First-principles data

Formula  Symmetry  Case  Method  Remark  [E(slab + n N) − E(slab) − (n/2) E(N₂)]/n without ZPE [eV]
Os  P6₃/mmc, No. 194  free-standing 0.65 nm thick (0001) film, 3 atomic layers, with 7.7 N atoms/nm² adsorbed in an ordered layer on the top face  RPBE on rescaled r2SCAN geometries  not checked against measurements  -0.02
Rh  Fm-3m  free-standing 1.21 nm thick (110) film, 9 atomic layers, with 9.8 N atoms/nm² adsorbed in an ordered layer on the top face  RPBE on rescaled r2SCAN geometries  not checked against measurements  0.32